At the GFN1-xTB (tight binding) level, h-boron nitride shows an electron band mass of 0.71 mₑ.

At the DFT-PBE level, Ga3AlP4 (R3m) shows an electron band mass of 0.42 mₑ.